Calculated properties

Zr5C4N(010) surface (Immm), 7.0 Å film by SG4 => work function 3.30 eV
Cu3Pd2Y2(100) surface (C2/m), 4.4 Å film by DFT-LDA => work function 3.14 eV
CaIr2GaSi (P4/nmm), (100) surface, 4.1 Å film by DFT-LDA => work function 4.06 eV
Ca2Pd3 (Cmce), (110) surface, 7.0 Å film by GGA-PBEsol => work function 3.68 eV
thorium(IV) carbide (ThC), slab model of the (001) surface, about 8 Å thick by r²SCAN => work function 2.69 eV
Hf4Ru5Sn (P4/mmm), (101) surface, 9.5 Å film by mTASK => work function 2.74 eV
Cu4Pd5W(110) surface (P4/mmm), 7.9 Å film by HSE => work function 4.79 eV
ZrSb(010) surface (Cmcm), 15.6 Å film by HISS => work function 4.70 eV